First-principles data

Compound & Symmetry & Case & Method & Remark & Result \\
\hline
GaF3(01-12) at its fivefold site & - & reaction Ga* + 3 F* + PMe3(g) → Ga vacancy + GaF3(PMe3)(g) at a top Ga atom (originally bonded to 5 F), 2.01 nm² cell & RPBE//r2SCAN+rVV10 & not checked against measurements & overall reaction energy per atom removed 0.90 eV \\
Ir(111)-(2×2) with 0.25 ML of O in fcc sites & - & surface Ir atom (bonded to 9 Ir, and to C of the adsorbate; 1.2 Å below the adsorbate-free surface's top heavy atom) beside intact adsorbed pyrrole, coverage 0.98 per nm² & r2SCAN+rVV10 & a bond of the surface opens & shortest bond length Ir-Ir 2.65 Å; longest bond length Ir-Ir 2.83 Å; bond length Ir-C (to the adsorbate) 2.10 Å \\
gas-phase dissociative ionization e⁻ + ZrMeCl → ZrCl + CH3⁺ + 2 e⁻ & - & - & PBE0-D3(BJ)//ωB97X-D3(BJ) & not checked against measurements; a ground state's spin is unsure & thermochemical threshold energy at 0 K 13.02 eV \\
alpha-quartz SiO2 & P3221 & As on Si's site next to B on Si's site, charge -1, spin 1/2, about C1 symmetry & r2SCAN on HSE06 geometries & this charge is never the stable one & net spin on all the As atoms 0.36 electrons; net spin on all the B atoms 0.00 electrons; net spin on all the O atoms 0.63 electrons; net spin on all the Si atoms 0.01 electrons \\
gaseous Si(NH2)2 & - & name: diamidosilicon & binary-encounter-Bethe (BEB) theory on Hartree-Fock orbitals with an ωB97M-V threshold & not checked against measurements & peak total electron-impact ionization cross section 8.48 Å²; electron energy at the peak of the ionization cross section 68 eV \\
bare CoSi2(111), ending in a Si-Co-Si trilayer & - & Cl atom (in C2H6ClSi; bonded to Si) of reacted SiMe2Cl2 (split into C2H6ClSi (on Co) and Cl (on Co and Si)), coverage 0.91 per nm² & RPBE ΔSCF on r2SCAN+rVV10 geometries & its lab check passed, but had no case like this; other products may be lower & core-level Cl 2p3/2 binding energy (from the Fermi level, calibrated to one measured line) 198.29 eV \\
monoclinic hafnium oxide & - & Fe$_{\mathrm{i}}$ center, charge +3, spin 3/2, about Ci symmetry, nucleus: Hf with 7 O at 2.02 to 2.24 Å and 1 Fe at 2.59 Å, 2.59 Å from the atom with the most spin, mean of 2 alike & DFT-HSE06 & hardly checked against measurements for such a metal; the isotropic part lacks core polarization & isotropic ¹⁷⁷Hf hyperfine coupling a -2.18 MHz; axial ¹⁷⁷Hf hyperfine coupling b (A∥ = a + 2b) -0.18 MHz \\
an isolated pair of neutral Al and Cd atoms & - & lowest electronic state found, relative to the separate atoms & scalar-relativistic Hartree-Fock & not checked against measurements & interaction energy (1.1 Å apart) 68.10 eV; interaction energy (1.2 Å apart) 44.57 eV; interaction energy (1.3 Å apart) 30.01 eV; interaction energy (1.4 Å apart) 20.72 eV; interaction energy (1.5 Å apart) 14.61 eV; interaction energy (1.6 Å apart) 10.47 eV \\
supported Rh_6 cluster on bare θ-TaN(0001), Ta-terminated & - & lowest flat-lying form & DFT-PBEsol & - & shortest Rh-Rh distance within the cluster 2.78 Å; shortest distance to a surface Ta atom 2.51 Å; net Bader charge on the cluster -3.92 e; net Hirshfeld spin moment on the cluster 0.0 μB; adhesion energy against the free cluster frozen in this shape (positive if bound) 29.61 eV \\
amorphous In-Ga-Zn oxide (In:Ga:Zn = 2:2:1) & - & Ga atom (with a share of the trapped electrons; neighbours O at 1.83, 1.93 and 2.08 Å; nearest metal In at 2.61 Å; 4.43 Å from the defect) at interstitial H (charge -1; as a hydroxyl; nearest metals Ga at 2.3 Å, In at 2.6 Å, In at 2.7 Å, Ga at 2.7 Å and In at 2.9 Å) & HSE06 on r2SCAN geometries & such values missed their lab check; a learned potential made the glass; the structure isn't a minimum in HSE06; metals trap two of the electrons, and in HSE06 such forms are almost never as stable as charge +1; the sign means little, as η is near 1 & quadrupole coupling C_Q of ⁷¹Ga 32.7 MHz; field-gradient asymmetry η 0.94 \\
CCCHCO adsorbed on Co(0001) & - & - & rev-vdW-DF2 & this method missed its lab check & formation energy (against CH4(g), H2O(g) and H2(g)) 5.54 eV \\
In-Ga-Zn oxide (amorphous, 5:1:3 metal atomic ratio) & - & O atom (bonded to 1 In, 1 Ga and 1 Zn; 3.51 Å from the defect) at an O vacancy (charge 0; the missing O was bonded to 4 In; nearest metals In at 1.8 Å, In at 2.2 Å, In at 2.3 Å, In at 2.5 Å and In at 3.7 Å) & LAK on r2SCAN geometries & such values missed their lab check; a learned potential made the glass & quadrupole coupling C_Q of ¹⁷O 4.81 MHz \\
amorphous TiO$_2$ with 4.1 OH/nm² & - & inhibitor layer of (dimethylamino)trimethylsilane (bound by SiMe3(NMe2) + H* → SiC3H9* + C2H7N), 1.46 nm² cell & r2SCAN+rVV10 & this method missed its lab check on layers' densities and losses; one patch of a glass that a learned potential made & saturation coverage (until sites run out or further molecules gain over 0.7 eV less than the first) 3.4 molecules per nm² \\
ZrO$_2$:Ce (Pca2₁, Ce on 6.25% of cation sites) & - & (111) film at +3% biaxial strain, one quasi-random Zr30Ce2O64 cell, uniform polarization reversal through the tetragonal structure & DFT-r2SCAN & the same calculation in r2SCAN+rVV10 missed its lab check; probably an upper bound; the tetragonal structure is distorted; real films switch at far lower fields & intrinsic coercive field from the path's steepest slope (forward) 2.4 MV/cm; intrinsic coercive field from the path's steepest slope (backward) 2.0 MV/cm \\
splitting of chemisorbed CHNH$_2$ into adsorbed CNH$_2$ and a hydrogen adatom on Al-terminated Al$_3$Ta(110) & - & - & harmonic transition-state theory on r2SCAN+rVV10//rev-vdW-DF2 & the same calculation in rev-vdW-DF2 missed its lab check on barriers & log10 of the forward rate constant in s⁻¹ (200 °C) 4.5; log10 of the forward rate constant in s⁻¹ (300 °C) 6.1; log10 of the forward rate constant in s⁻¹ (400 °C) 7.3; log10 of the backward rate constant in s⁻¹ (300 °C, per site at unit coverages) 12.5 \\
gas-phase dissociative ionization e⁻ + nacnac → CH3NC(CH3)CHCCH3 + NMe⁺ (rearranged) + 2 e⁻ & - & parent molecule: the neutral radical of the N,N'-dimethyl-2,4-pentanediiminato ligand & PBE0-D3(BJ)//ωB97X-D3(BJ) & not checked against measurements & thermochemical threshold energy at 0 K 11.74 eV \\